First-principles data

An Ir dopant on a Ga site in zincblende AsGa (q = 0, S = 1, approx. Cs point group) was studied in DD-PBE0 on HSE06 geometries (remark: the ground state is unsure), where its integrated spin density summed over all As sites equals 0.78 electrons, its integrated spin density summed over all Ga sites equals 0.39 electrons and its integrated spin density summed over all Ir sites equals 0.83 electrons.